DFT results

| Compound | Space group | System | Method | Remark | Result | experimental value |
|---|---|---|---|---|---|---|
| rhombohedral Zr5C3N2 | R-3m | - | DFT (r2SCAN) | - | plasma energy ħω_p 5.6 eV; rms Fermi velocity 0.88 ×10⁶ m/s; density of states at the Fermi level for both spins 0.20 per eV per atom; dimensionless electron–phonon coupling (EPC) strength λ 0.39; λ_tr 0.47; phonon energy at which the cumulative transport electron-phonon coupling reaches half its total 35 meV | - |
| 2H-AlP | - | conduction electrons | HSE06+SOC | - | (S²σ/τ)_max at T = 300 K 31 ×10¹⁰ W/(m K² s); (S²σ/τ)_max at T = 600 K 87 ×10¹⁰ W/(m K² s); (S²σ/τ)_max at T = 900 K 150 ×10¹⁰ W/(m K² s) | - |
| metanatrolite (Al2Na2Si3O10) | C2 | - | DFT (r2SCAN) | signs depend on the cell's orientation | electronic part of the linear electro-optic coefficient r12 -0.08 pm/V; electronic part of the linear electro-optic coefficient r52 0.06 pm/V; electronic part of the linear electro-optic coefficient r61 -0.07 pm/V; electronic part of the linear electro-optic coefficient r41 0.06 pm/V; electronic part of the linear electro-optic coefficient r43 0.03 pm/V; electronic part of the linear electro-optic coefficient r63 0.06 pm/V | - |
| Li4Zn(NH2)6 | C2221 | - | DFT (r2SCAN) | - | RMS atomic displacement (Li, a axis, 298 K) 0.141 angstrom; u_rms(Li) along b at 298 K 0.127 angstrom; r.m.s. amplitude of thermal vibration of Li along the c-axis at T = 298 K 0.141 angstrom; RMS atomic displacement (Zn, a axis, 298 K) 0.136 angstrom; u_rms(Zn) along b at 298 K 0.100 angstrom; r.m.s. amplitude of thermal vibration of Zn along the c-axis at T = 298 K 0.139 angstrom | - |
| matlockite-type BaBrF | P4/nmm | - | r2SCAN+rVV10 | without LO-TO splitting | highest Γ-point phonon frequency 271 1/cm | - |
| orthorhombic CdCu2GeTe2S2 | Fmm2 | - | r2SCAN+SOC | The undoped crystal's own electrons and holes change the coefficient by 10 μV/K or more up to 10¹⁸ per cm³ at 300 K, up to 10¹⁹ at 600 K and up to 10²⁰ at 900 K, and the second set's often at heavier doping and lower temperature too. Those values, of which some even have their sign reversed, hang on the gap, and on giving electrons and holes the same relaxation time. r2SCAN usually makes a gap too narrow. HSE06 gives these bands a gap of 0.72 eV | undoped electrical conductivity over relaxation time along the c axis at 300 K 0.020 ×10¹⁸ per Ω m s; undoped electrical conductivity over relaxation time along the c axis at 600 K 0.44 ×10¹⁸ per Ω m s; undoped electrical conductivity over relaxation time along the c axis at 900 K 1.6 ×10¹⁸ per Ω m s | - |
| hexagonal ZnKAs | P-6m2 | T = 300 K | r2SCAN+rVV10 | - | median v_g of heat-carrying phonons along the direction of lowest κ 1.6 km/s; median lifetime of phonons carrying heat along the worst-conducting direction 9.5 ps | - |
| BaMn2AsP | I4mm | at 600 K | DFT (r2SCAN) | - | κ_L ∥ a (within one 100 nm grain) 2.0 W/(m·K); lattice contribution to the thermal conductivity along b within one grain of size 100 nm 2.0 W/(m·K); κ_L along c in a single 100 nm grain 0.93 W/(m·K) | - |
| monoclinic AlSe | C2/m | T = 300 K | r2SCAN+rVV10 | - | median phonon group velocity (heat-carrying modes, κ_max direction) 1.8 km/s; median τ of heat-carrying phonons along the κ_max direction 17 ps | - |
| hexagonal Ru3LaB2 | P6/mmm | - | DFT (r2SCAN) | - | vibrational Helmholtz free energy at 50 K 46 meV atom⁻¹; vibrational Helmholtz free energy at 100 K 43 meV atom⁻¹; vibrational Helmholtz free energy at 200 K 28 meV atom⁻¹; vibrational Helmholtz free energy at 298 K 3 meV atom⁻¹; vibrational Helmholtz free energy at 600 K -111 meV atom⁻¹; vibrational Helmholtz free energy at 1000 K -321 meV atom⁻¹ | - |
| orthorhombic TaMnSr4O8 | Cmmm | - | r2SCAN+U | - | theoretical band gap E_g 1.0 eV | - |
| orthorhombic Ni3Yb2B6 | Cmmm | - | DFT (r2SCAN) | - | electronic density of states N(E_F) with SO coupling 1.31 per eV per atom | - |
| orthorhombic SnBiAgS4 | Imma | - | r2SCAN+rVV10 | - | nearest-neighbour Ag–S distance 2.53 angstrom; nearest-neighbour Sn–S distance 2.54 angstrom; nearest-neighbour Bi–S distance 2.79 angstrom | - |
| Cu2MnGaTe4 | I-42m | - | r2SCAN+rVV10 | - | Cu root mean square displacement (1D RMSD) at 0 K 0.052 angstrom; Mn root mean square displacement (1D RMSD) at 0 K 0.051 angstrom; Ga root mean square displacement (1D RMSD) at 0 K 0.047 angstrom; Te root mean square displacement (1D RMSD) at 0 K 0.041 angstrom | - |
| orthorhombic ZrGd2O5 | Cmcm | T = 300 K | DFT (r2SCAN) | - | median phonon mean free path for heat conduction 61 nm; thermal-conductivity-weighted median phonon group velocity 2.9 km/s; median relaxation time of heat-carrying phonons 18 ps | - |
| rhombohedral NaOCN | R3m | - | DFT (r2SCAN) | - | high-frequency dielectric constant 2.14; lattice contribution to the static dielectric constant 1.93; optical index n 1.46; n_max − n_min 0.244; sub-bandgap reflectance 0.035; optical polarizability 3.66 Å³ per formula unit | refractive index 1.627 (F5_1 type, at 589 nm, along c) |